First-principles data

We ran r2SCAN+rVV10 on monoclinic (P21/c) ZrO2 (clamped to the polar phase's (001) plane at +1% biaxial strain, in its own lowest orientation) and found that its mean Bader charge of Zr is 2.68 e and its mean Bader charge of O is -1.34 e.